Calculated properties

| Compound | Symmetry | System | Method | Remark | Result |
|---|---|---|---|---|---|
| rutile germanium oxide | P4₂/mnm | complex formed by a missing O atom and H in an interstitial position (v_O–Hᵢ), charge +1, C2v symmetry, local vibrational mode: the highest of 3 | RPBE at r²SCAN's lattice | the H fills the vacancy | ω_harm 1294 1/cm |
| 4H-silicon carbide | - | complex formed by a Mg dopant on a Si site and a missing Si atom (Mg_Si–v_Si), hk configuration on Si sites, total magnetic moment 2 μ_B for q = -2 and 3 μ_B for q = -3 | DD-r²SCAN | the same atoms are lower as another defect; the spin is unsure; may be a broken-symmetry spin state; the pair isn't bound at some charges; such barriers missed their lab check, and real ones can be far lower | classical electron trapping barrier from configuration-coordinate potential energy curves, defect charge -2 before capture 0.92 eV; Marcus electron-capture barrier, q = -2 0.83 eV |
| (101) surface of α-cristobalite SiO₂ with 4.9 Q³ silanols/nm² | - | band of the bend of OH bonded to Si (mixed with the Si-O stretch of OH bonded to Si; motion of the slab's own bonds; the lower in wavenumber of 2 such; one mode per cell) at the reacting site before the step Zn-O-H* + Hf(NMe2)4 → Zn-O-Hf(NMe2)3* + HNMe2 (earlier: ZnMe2 binds at O-H and loses Me as CH4, then H2O replaces the grafted group's Me with OH, releasing CH4), 1.6 nm² per periodic cell | r²SCAN+rVV10 | such values missed their lab check in r2SCAN+rVV10 | harmonic vibrational wavenumber ν̃ 979 1/cm |
| Hf₀.₂₅Zr₀.₇₅O₂:Ga (12.5 cat%) in the monoclinic P21/c phase with compensating V_O on 3.12% of sites | - | stress-free, Zr₂₁Hf₇Ga₄O₆₂ SQS supercell, one configuration | DFT-r2SCAN | not checked against measurements | smallest pseudocubic lattice constant 5.123 angstrom; bpc (apc ≤ bpc ≤ cpc) 5.166 angstrom; maximum pseudocubic lattice parameter 5.316 angstrom |
| a free-standing (111) film of 5 cation layers cut from non-polar orthorhombic (Pbcn) Hf0.5Zr0.5O2 | - | indexed on a 4.9 × 5.7 × 5.2 Å cell, Hf and Zr in alternate planes, with 1 HF taken up on each face per 48 Å² cell | r²SCAN+rVV10 | not checked against measurements; it may have no barrier to the lower form; sensitive to the arrangement of H; only metastable | magnitude of the vacuum-level offset between the two faces 0.10 eV |
| Ni(CH₂CHCH₂)₂ on the Al-terminated (100) surface of NiAl | - | - | rev-vdW-DF2 | this method missed its lab check | surface binding energy of the adsorbate, Eb (negative if bound) -3.70 eV; ΔEf (vs. Ni(s), CH₄(g), H₂(g)) 3.61 eV |
| the gas-phase abstraction Si(CH3)3(N(CH3)2) + NH2 → Si(CH2)(CH3)2(N(CH3)2) + NH3 | - | - | ωB97M-V//ωB97X-D3(BJ) | - | heat of reaction ΔH at 298 K -23.4 kJ/mol; reaction free energy ΔG at 100 °C and 1 bar -25.3 kJ/mol; reaction free energy ΔG at 200 °C and 1 bar -25.6 kJ/mol; reaction free energy ΔG at 300 °C and 1 bar -26.0 kJ/mol; reaction free energy ΔG at 400 °C and 1 bar -26.3 kJ/mol |
| amorphous 1:3:6 indium-gallium-zinc oxide | - | O atom (bonded to 1 In and 2 Zn at 1.87 to 2.22 Å), undefected host, quenched structure no. 5 | DFT-r2SCAN | such values missed their lab check; a learned potential made the glass | ¹⁷O NMR quadrupolar coupling parameter C_Q 1.85 MHz; quadrupolar asymmetry parameter ηQ 0.72 |